First-principles data

KrF3 (P21/c), at 1.5 GPa | vdW-DF3-opt1 | theoretical min. direct gap: 2.587 eV